Calculated properties

When rhombohedral europium oxyfluoride is calculated with DFT-PBEsol, the calculated gap of the bands other than 4f, in the Hubbard-I limit is 4.9 eV.